Computed values

crystal; system; theory; remark; ΔE_ads relative to the clean surface (positive = weaker adsorption) [eV]
SiCl4 adsorbed on Si-terminated C54-TiSi2(111) precovered with 1.7 C6H6 per nm²; 1.82 nm² cell; RPBE//rev-vdW-DF2; "the same calculation in rev-vdW-DF2 missed its lab check on clean surfaces; the clean surface's cell may differ in width"; -0.05